Calculated properties

1. CH3CHCH2* → CH3CCH2* + H* on the Al-terminated RuAl(100) surface: rev-vdW-DF2 (remark: this method missed its lab check) reaction barrier measured from the adsorbed reactant 1.01 eV, transition-state energy referenced to the vapour-phase reactant 0.15 eV
2. the reaction RuO(Cp)* → RuO* + (Cp)* on Ru(10-11): rev-vdW-DF2 (remark: this method missed its lab check; DFT didn't follow the whole path) reaction barrier measured from the adsorbed reactant 0.72 eV